First-principles data

Si$_4$H, two-dimensional crystal, Cl substituted for the outermost H atoms / PBE / E$_{vac}$ − E$_{CBM}$ 4.84 eV
alpha-cristobalite silica, (100) surface plane, film thickness 10.1 Å / r2SCAN+D4 (remark: doubtful: it includes the strain energy of another functional's geometry) / surface energy σ 2.25 J m-2 [lab value: SiO2 (amorphous): mean surface energy = 0.27 J/m² (surface enthalpy)]
Ga$_3$AlSbPAs$_2$ in Pm / optB88-vdW / enthalpy of mixing ΔH$_{mix}$ from the Pm end members Ga$_3$AlP$_2$As$_2$ and Ga$_3$AlSb$_2$As$_2$ 14.15 meV per atom
Tl$_3$VS$_4$ (thallium vanadium sulfide) in I$\bar{4}$3m, substitutional N on the S site (N$_\text{S}$), 1 in every 16 substituted / MACE-MPA-0 (machine-learned potential) / substitutional energy 1.81 eV